First-principles data

Y2AlN (C2/m, No. 12) by r2SCAN => mean atomic volume 20 Å3/atom
LuBr2Cl (P1, No. 1) by r2SCAN+rVV10 (remark: without LO-TO splitting) => ω_max(Γ) 247 cm^-1